DD-PBE0 on HSE06 geometries run on ZnO, Sn-vacancy pair (Sn(Zn)–V(Zn)), charge +1, spin 1/2, about C1 symmetry, nucleus: Zn with 4 O at 1.97 to 1.98 Å, 3.55 Å from the atom with the most spin finished: quadrupole coupling constant of ⁶⁷Zn = -1.80 MHz, Voronoi spin population of the atom = -0.001 electrons